Computed values

crystal & system & method & remark & ¹⁷O quadrupolar coupling constant C_Q [MHz] \\
\hline
amorphous InGaZnO_x (In/Ga/Zn molar ratio 1/1/4) & O atom (bonded to 4 Zn at 1.96 to 2.05 Å), defect-free, melt-quenched sample 3 & r²SCAN with semicore states & such values missed their lab check; a learned potential made the glass & 4.07 \\
amorphous ternary oxide containing gallium and zinc in a mole ratio of 1 to 5 & O atom (bonded to 1 Ga and 2 Zn; 3.13 Å from the defect) at an O vacancy (charge +2; the missing O was bonded to 1 Ga and 2 Zn; nearest metals Zn at 2.3 Å, Zn at 2.6 Å, Zn at 2.7 Å, Zn at 2.7 Å and Ga at 3.1 Å) & LAK on r²SCAN geometries & such values missed their lab check; a learned potential made the glass; includes a lasting rearrangement of the glass & 4.40 \\
amorphous In-Ga-Zn oxide (In:Ga:Zn = 4:2:3) & O atom (bonded to 1 In, 2 Ga and 1 Zn; 2.98 Å from the defect) at an O vacancy (charge 0; the missing O was bonded to 2 In and 1 Ga; nearest metals Ga at 1.6 Å, In at 1.8 Å, In at 1.9 Å, In at 3.1 Å and Ga at 3.3 Å) & LAK on r²SCAN geometries & such values missed their lab check; a learned potential made the glass & -3.36 \\
amorphous In-Ga-Zn oxide (In:Ga:Zn = 10:1:1) & O atom (bonded to 3 In at 2.08 to 2.12 Å), defect-free, quenched sample 2 & r²SCAN with semicore states & such values missed their lab check; a learned potential made the glass & 4.98 \\